PBE0 gives Si6H22N2O6P2 (P2_1/c) a theoretical smallest direct gap of 5.822 eV. HSE06 predicts that Li2ThBi2 (P-3m1) has a theoretical smallest direct gap of 1.313 eV, a shear modulus (Hill average) of 24.67 GPa, a Young's modulus (Hill average) of 61.36 GPa, an elastic constant C11 of 80.76 GPa, an elastic constant C12 of 20.56 GPa and an elastic constant C13 of 22.91 GPa. HISS gives C10H10Cl4N2Pt (C2/m) (P = 2 GPa) a theoretical smallest direct gap of 2.638 eV. HSE06 gives CdZn4SeTe4 (Imm2) a theoretical smallest direct gap of 1.910 eV and a hole mass (harmonic mean over directions) of 0.243 m_e. vdW-DF3-opt1 gives CsRbMg2Bi2 (P4mm) a theoretical smallest direct gap of 0.510 eV. HSE06 predicts that Mg6Te5Se (C2/m) (ε_[010] = -2.4%, uniaxial) has a theoretical smallest direct gap of 1.312 eV, a hole mass (harmonic mean over directions) of 0.331 m_e, an energy relative to the unstrained cell of 4.102 meV/atom and a uniaxial stress, positive in tension of -2.200 GPa. PBEsol predicts that KLiWO4 (I-4) has a theoretical smallest direct gap of 4.926 eV. PBEsol+D3(BJ) gives C6Al2Cl10N2S4 (P-1) (P = 2 GPa) a theoretical smallest direct gap of 0.837 eV. r²SCAN gives Cd5HgSSe5 (P3m1) a theoretical smallest direct gap of 0.670 eV. HSE06 predicts that MgAlInGeO6 (R3) has a theoretical smallest direct gap of 5.121 eV. rVV10 predicts that CCl3F3Sn (C2/m) has a theoretical smallest direct gap of 3.346 eV. HSE06 gives SrSe4 (C2/c) a theoretical smallest direct gap of 1.155 eV. ωB97X predicts that SnGe5S2Se4 (C2/m) has a theoretical smallest direct gap of 4.150 eV. HSE06+D3(BJ) predicts that C14H4S12 (P-1) (-3% equibiaxial strain in (001), other strain components zero) has a theoretical smallest direct gap of 1.923 eV. HSE06 gives Al6NP4As (P3m1) (P = 4 GPa) a theoretical smallest direct gap of 1.079 eV and a median energy of the optical transitions of 6.114 eV. GW (G0W0@PBE) predicts that NaSrHfNbO6 (F-43m) has a theoretical smallest direct gap of 3.847 eV. HSE06 predicts that SiZrTi2O8 (P422) has a theoretical smallest direct gap of 2.452 eV and a median energy of the optical transitions of 7.883 eV. PBEsol predicts that GaAl7P2As6 (Pm) (+2% biaxial strain in the (100) plane) has a theoretical smallest direct gap of 1.110 eV. HSE06 gives Ga6AlInAs7Sb (Cm) (ε_[001] = -1%, uniaxial) a theoretical smallest direct gap of 1.112 eV. TASK predicts that La2CCl2 (P-3m1) has a theoretical smallest direct gap of 1.236 eV. DD-r²SCANH predicts that C28H16N2 (C2/c) ([010]–[001] shear strain: +1.2%) (remark: doubtful: the k-mesh, or the interpolation on it, may be too coarse) has a theoretical smallest direct gap of 2.811 eV. r²SCAN0 gives Mg3Hg3Se4Te2 (P3m1) (P = 3 GPa) a theoretical smallest direct gap of 1.312 eV. rev-vdW-DF2 gives Al2Te2S3 (C2/m) a theoretical smallest direct gap of 0.848 eV. HSE06 predicts that MgMo5Te8 (F-43m) has a theoretical smallest direct gap of 0.687 eV and a hole mass (harmonic mean over directions) of 0.984 m_e.